According to HSE06 on r2SCAN geometries, an extra Sr atom in organosilicate glass (SiCOH) with one methyl group to each Si (mean over cells' lowest sites) (remark: not checked against measurements; the glass is a bond-switching model) has a charge-state transition level (2+/0) referenced to the VBM of 4.12 eV.

According to vdW-DF2, iPrOH adsorbed on bare CoSi2(111), ending in a Si-Co-Si trilayer (coverage 0.91 per nm², intact) (remark: not checked against measurements) has an E_ads (negative for stable adsorption) of -0.42 eV.

At the transition-state theory on rev-vdW-DF2//r2SCAN+rVV10 level, PCl3 adsorbed on H-terminated Si(100)-(2×1), one H per surface dimer atom (1.18 nm² cell, gas at 10 Pa) (remark: not checked against measurements) shows a log10 of the fractional coverage of physisorbed or chemisorbed intact molecules in equilibrium with the gas at 250 °C, not counting reactions of -9.5.

According to r2SCAN+rVV10//rev-vdW-DF2, the (10-10) face of Pd2Si (space group P-62m, #189) (outer planes as cut: Pd/Si/Pd/Pd2Si at depths of 0.0/0.3/0.7/2.2 Å) (remark: not checked against measurements) has a γ_surf of 1.9 J/m².

According to LAK on r2SCAN geometries, an In atom (bonded to 5 O; to 6 O without the defect; 2.52 Å from the defect) at an O vacancy (charge +2; the missing O was bonded to 1 In, 2 Ga and 1 Zn; nearest metals Ga at 2.4 Å, Zn at 2.5 Å, In at 2.5 Å, Ga at 2.8 Å and Ga at 3.6 Å) in amorphous oxide with a metal composition of In:Ga:Zn = 1:2:1 (remark: such values missed their lab check, which had only other elements; a learned potential made the glass) has a ¹¹⁵In nuclear quadrupole coupling constant (C_Q) of 264 MHz.

At the rev-vdW-DF2 level, one Cu atom in W(100) (substitutional site, top surface layer) (remark: a whole plane shifted sideways, so it may depend on the slab's size) shows a height of the copper atom over the uppermost atoms of the pristine surface of -0.07 Å, a shift of Cu from its lattice site of 0.26 Å, a closest copper–tungsten contact distance of 2.65 Å, a QTAIM charge of Cu of -0.25 e and a maximum displacement of the host atoms of 0.27 Å.

At the PBEsol level, Co on Ru's site at the basal ⟨a⟩ edge dislocation in Ru (space group P6_3/mmc, #194) (Burgers vector 1/3⟨11-20⟩, line along ⟨1-100⟩, glide plane (0001), one defect per 9.3 Å of line) shows a Co nearest-neighbour distance in bulk of 2.61 Å and a q_Löwdin(Co), bulk of 0.36 e.

According to ωB97M-V//ωB97X-D3(BJ), gaseous V(OiPr)3 (name: triisopropoxovanadium) (remark: not checked against measurements) has a vertical ionization energy of 7.31 eV, an IP_ad of 6.46 eV, a vertical electron affinity (VEA) of 0.06 eV, an adiabatic EA of 0.91 eV and an anion vertical electron detachment energy (VEDE) of 1.63 eV.